Compound	Symmetry	Functional	Result
triclinic Np2O5Cl4	P-1, triclinic	r2SCAN shifted to the HSE06 gap + SOC	static refractive index n(0) 2.14; ion-clamped dielectric constant 4.57; 589 nm refractive index 2.70; long-wavelength birefringence 0.320; birefringence value (Δn) at λ = 589 nm 1.160; energy at which direct absorption first reaches 1 per micrometre 1.97 eV
orthorhombic Sc2SrSe4	Pnma, orthorhombic	r2SCAN+rVV10	first-order pressure coefficient of the electronic gap -40.0 meV/GPa; calculated ∂E_g/∂(ln V) 2.61 eV; calculated direct band gap deformation potential ∂E_g,dir/∂ln V 2.61 eV; bulk modulus under hydrostatic loading 65.2 GPa
rhombohedral Mn3MgI8	R-3m, rhombohedral	r2SCAN+U+rVV10	E_f -0.94 eV atom⁻¹
cubic SnNiCoMg	F-43m, cubic	r²SCAN	E_f -0.13 eV atom⁻¹